{"formula": "ordered CdI₀.₅Br₀.₅", "sg": "P3m1", "xc": "r2SCAN with spin-orbit coupling", "CBM Rashba splitting parameter calculated with r²SCAN [eV Å]": 0.21, "proportion of conduction band edge spin polarization along one axis, r2SCAN meta-GGA [%]": 50, "overall uniaxial spin fraction at the conduction band minimum in r²SCAN [%]": 50, "valley splitting Δv of the valence band edge at the r²SCAN level [meV]": 0.000}